Computed values

intermetallic ScPdIn2 (space group C2/m), Pb substituting for In (Pb_In) (12-fold site), 1 in 16 by PET-MAD-S 1.6 (machine-learned potential) => substitution energy 0.32 eV